DFT results

Formula, Symmetry, System, Method, Result
chalcopyrite copper indium disulfide, #122, "(110) facet, 5.9 Å film", PBE, ⟨dNN⟩ 2.310 angstrom; separation of the film's two opposite outermost atomic planes 4.300 angstrom; shortest interatomic distance 2.232 angstrom
LaYSc2O6, #8, "(010) facet, 5.2 Å film", PBEsol, ionization potential 4.38 eV
β-Ge3N4, P63/m, -, PBEsol, largest normal-mode wavenumber at the simulation cell's Brillouin-zone center 890.2 cm⁻¹
strontium pernitride, #139, -, r2SCAN, electronic density of states near the Fermi level (within about 0.4 eV) 0.515 states/eV per atom